Relaxed structures from a DFT study of Ga on Zr's site next to Si on Zr's site in ZrO2 (P21/c)

They can include metastable forms, forms that only their symmetry keeps from distorting, and reference structures, such as a clean host or a free molecule. Many lattices were held, and may come from another functional. Learned potentials proposed many of the starting structures, and made any amorphous part.

A supercell with the defect (1 Ga, 96 O, 1 Si and 46 Zr atoms, net moment 1 μB), relaxed in HSE06:
144
Lattice="-4.2917 -10.4497 -5.2508 4.2917 -10.4497 5.2508 -11.1685 5.2249 5.2802" pbc="T T T"
Zr -3.424 -10.257 -3.699
O -4.96 -9.091 -2.763
O -4.488 -6.547 -2.479
O -4.381 -11.676 -2.292
O -2.504 -14.727 -1.863
O -2.616 -9.525 -1.853
O -7.771 -9.541 -1.849
O -2.582 -4.278 -1.845
Zr -6.095 -10.652 -1.464
Zr -6.033 -5.438 -1.496
Zr -3.8 -13.367 -1.078
Zr -3.807 -8.053 -1.098
Zr -8.965 -8.046 -1.077
O -2.111 -17.377 -0.761
O -2.105 -12.165 -0.764
O -7.278 -12.137 -0.757
O -7.251 -6.921 -0.765
O -2.117 -6.929 -0.782
O -12.482 -6.882 -0.709
O -0.196 -14.444 -0.122
O -10.524 -9.175 -0.119
O -5.386 -9.173 -0.123
O -0.242 -9.198 -0.133
O -10.526 -3.968 -0.09
O -5.215 -3.924 -0.104
O -5.393 -14.401 -0.043
O -10.086 -6.507 0.144
O -4.943 -11.716 0.158
O -4.924 -6.468 0.156
O -3.017 -14.021 0.787
O -8.183 -8.743 0.793
O -3.056 -8.736 0.793
O -13.383 -3.531 0.816
O -8.164 -3.534 0.795
O -2.818 -3.255 0.774
Si -1.825 -1.931 0.772
O -0.19 -1.645 0.878
Zr -1.374 -18.06 1.118
Zr -6.494 -12.851 1.135
Zr -1.338 -12.845 1.089
Zr -11.66 -7.621 1.13
Zr -6.483 -7.595 1.124
Zr -1.33 -7.625 1.107
Zr -11.671 -2.405 1.115
Zr -6.482 -2.372 1.113
Zr 0.916 -15.471 1.515
Zr -9.391 -10.23 1.544
Zr -4.248 -10.229 1.539
Zr 0.907 -10.217 1.497
Zr -9.399 -5.003 1.549
Zr 0.873 -4.966 1.525
Zr -4.297 0.266 1.516
Zr -4.254 -15.463 1.567
Zr -4.181 -4.963 1.555
O -2.543 -11.369 1.849
O -2.51 -6.072 1.811
O -7.679 -0.899 1.842
O -2.508 -0.886 1.829
O -2.538 -16.606 1.885
O -7.687 -11.352 1.859
O -12.88 -6.146 1.88
O -7.692 -6.136 1.867
O -5.8 -14.332 2.549
O -0.644 -14.33 2.506
O -10.936 -9.109 2.518
O -5.798 -9.083 2.51
O -0.669 -9.137 2.494
O -10.965 -3.885 2.524
O -5.784 -3.86 2.497
O -5.809 1.364 2.502
O -0.196 -11.795 2.737
O -0.562 -3.986 2.666
O -5.367 -17.005 2.774
O -10.501 -11.8 2.771
O -5.356 -11.792 2.776
O -10.52 -6.563 2.773
O -0.214 -6.615 2.752
O -5.325 -6.513 2.772
O -10.509 -1.337 2.763
O -5.348 -1.319 2.759
O 1.698 -9.477 3.344
O -3.442 -14.762 3.433
O -8.606 -14.744 3.411
O -8.62 -9.55 3.434
O -3.474 -9.549 3.422
O -8.618 -4.316 3.415
O -3.449 -4.285 3.397
O -8.604 0.942 3.383
Zr -12.06 -10.692 3.738
Zr -1.772 -10.664 3.724
Zr -1.72 -5.407 3.73
Zr -6.924 -0.216 3.74
Zr -6.944 -15.91 3.764
Zr -6.933 -10.688 3.755
Zr -12.09 -5.461 3.753
Zr -6.929 -5.444 3.755
Zr -12.056 -0.244 3.76
Zr 0.506 -13.25 4.076
Zr 0.494 -8.072 4.131
Zr -9.859 -13.347 4.18
Zr -4.673 -13.289 4.176
Zr -9.819 -8.063 4.172
Zr -4.672 -8.053 4.168
Zr -9.84 -2.831 4.168
Zr -4.681 -2.83 4.17
Zr -9.843 2.32 4.169
O -8.132 -12.181 4.484
O -2.949 -12.17 4.474
O 2.218 -11.933 4.462
O -8.111 -6.938 4.486
O -2.976 -6.919 4.471
O -8.131 -1.688 4.466
O -11.338 -14.688 5.07
O -6.228 -9.197 5.13
O -1.094 -9.168 5.128
O -6.234 -3.96 5.127
O -11.261 1.122 5.061
O -10.949 -11.794 5.421
O -5.788 -11.743 5.395
O -0.614 -11.694 5.375
O -10.936 -6.514 5.396
O -0.63 -6.478 5.392
O -10.942 -1.341 5.416
O -5.794 -1.268 5.387
O -5.8 -6.51 5.463
O -3.892 -8.752 6.026
O 1.243 -8.755 6.031
O -9.051 -3.529 6.013
O -3.91 -3.534 6.048
O -9.018 1.676 6.039
O -9.06 -8.738 6.068
Zr -2.217 -7.589 6.344
Zr -7.382 -7.593 6.425
Zr -7.373 -2.374 6.367
Zr -5.111 -10.225 6.76
Zr -5.13 -4.998 6.823
O -8.56 -11.357 7.101
O -3.437 -6.158 7.142
O -8.565 -6.104 7.098
O -8.574 -0.927 7.124
O -6.648 -9.098 7.73
O -6.692 -3.863 7.747
O -6.327 -6.514 8.233
Ga -7.853 -5.273 8.79
